Calculated properties

r²SCAN+rVV10 gives Tl₄Ce₃NpS₈ in R3̄m an electrons per atom (filled shells, Tl 6s) of 1.9, a band centre from the valence band top (filled shells, Tl 6s) of -5.32 eV, an electrons per atom (filled shells, Tl 6p) of 0.9, an electrons per atom (filled shells, Ce 5d) of 1.7, an electrons per atom (filled shells, Ce 4f) of 1.2 and a band centre from the valence band top (filled shells, Ce 4f) of -0.30 eV.
r²SCAN+rVV10 gives CsTlThBr₆ in P3̄1c a field gradient Vzz (Th) of 4.07 ×10²¹ V/m², a field gradient's asymmetry (Th) of 0.00, a quadrupole coupling size (Th) of 306 MHz, a highest NQR line (Th) of 91.8 MHz, a field gradient Vzz (Br) of 8.51 ×10²¹ V/m² and a field gradient's asymmetry (Br) of 0.55.
r²SCAN gives VFe₆Co in P4/mmm a magnetisation of 1.87 T and a spin polarisation at Fermi level of 0.0 %.
r²SCAN+rVV10 gives TcOCl₂ in Immm an energy of formation of -1.22 eV per atom.